First-principles data

According to r²SCAN+rVV10//rev-vdW-DF2, the dissociation of adsorbed SiClN(CH3)2 to adsorbed N(CH3)2 and SiCl on Sc/Si-terminated ScSi(010) (c < a < b setting) (remark: not checked against measurements; a bond is so stretched that an adsorbate may be little more than its pieces) has an energy change of the surface reaction, each species adsorbed on its own of -0.80 eV.

At the RPBE//r²SCAN+rVV10 level, the reaction O-Zr(NMe2)3* + N2H4 → O-Zr(NMe2)2(NHNH2)* + HNMe2 (co-reactant's ligand exchange; following O-H* + Zr(NMe2)4 → O-Zr(NMe2)3* + HNMe2; the grafted Zr is bonded to one O and one OH of the surface) on α-cristobalite SiO2(101) surface with 4.9 single silanol groups/nm² (computational cell spanning 1.63 nm^2) (remark: not checked against measurements; other bonds change too; the starting surface has a lower form) shows a final-state energy with the by-product desorbed, referenced to the isolated reactants of -0.46 eV, a reaction energy from isolated reactants to adsorbed products (before desorption) of -0.42 eV and an energy of desorption of the volatile reaction product of -0.03 eV.

According to HSE06-D3(BJ)//r²SCAN+rVV10 with a ωB97M-V cluster correction, the etch step (*Si)Si(OH)3 + H2O(g) + NH3(g) → *SiH + NH3(g) + Si(OH)4(g) (H2O breaking the last Si-Si back bond, with NH3 as the proton's relay; once the site has reacted with 2 H2O) on H-Si(110) surface with each top Si atom singly terminated (lateral cell size: 1.25 nm²) (remark: not checked against measurements; may include the relief of strain in an etched pit) has a ΣE(isolated products) − ΣE(isolated reactants) of -2.46 eV, a reaction energy from separated reactants to adsorbed products of -3.23 eV and an energy to remove the two co-adsorbed product molecules to the gas phase of 0.77 eV.

According to RPBE//rev-vdW-DF2, the reaction SiCH3* → CH3* + Si* on Si/Ti-terminated C54-TiSi2(131) (axes a < b < c) (remark: not checked against measurements) has an energy change of the surface reaction, each species adsorbed on its own of 0.26 eV.